According to SCAN+rVV10, Pd₅Ru (P6̄2m) (ε_[112̄0] = +3%, uniaxial) has a density of states within about 0.2 eV of the Fermi level of 1.784 states/eV per atom, an energy relative to the unstrained cell of 7.535 meV/atom and a uniaxial stress, positive in tension of 5.413 GPa.
At the optB88-vdW level, Ti2NbMoN4 (P-6m2) shows a density of states within about 0.2 eV of the Fermi level of 0.675 states/eV per atom.